Simulation summary

AlAuS₂ [#166] was studied in DFT (r2SCAN), where its cell parameter a equals 3.541 Å, its c equals 21.43 Å, its density equals 6.169 g/cc, its nearest-neighbor distance averaged over all atoms equals 2.327 Å and its mean interatomic distance between aluminum and its 6 nearest neighbouring atoms equals 2.407 Å. Sn₂Fe₃Nb₂ [#160] (on the lattice of Nb2Ru3Sn2) was studied in DFT (r2SCAN), where its lowest Γ-point phonon frequency excluding acoustic modes (imaginary reported as negative) equals 112.5 1/cm. Ni₂ZrP₂ [#139] (+0.5% biaxial strain in the (100) plane) was studied in DFT (r2SCAN), where its DOS near EF (about ±0.2 eV) equals 0.354 states/eV per atom, its energy relative to the unstrained structure equals 0.755 meV per atom and its average of the two in-plane principal stresses (tension taken as positive) equals 1.690 GPa. CdCu₂SiSeTe₃ [#8] (-1% uniaxial strain along [100]) was studied in DFT (PBEsol), where its energy relative to the unstrained structure equals 0.518 meV per atom and its uniaxial stress (tension positive) equals -0.641 GPa. Sc₂O [#164] was studied in hybrid DFT (HSE06), where its lowest Γ-point phonon frequency excluding acoustic modes (imaginary reported as negative) equals 186.8 1/cm. Na₄K₄SOSe₂ [#107] was studied in DFT (PBEsol), where its theoretical electronic band gap equals 1.81 eV. Within WC, CdSr₂Si [#38] is found to have a theoretical electronic band gap of 0.00 eV. ordered CuIn₀.₅Ga₀.₅S₂ [#82] was studied in GW (G₀W₀@PBEsol), where its theoretical minimum vertical band gap equals 2.938 eV.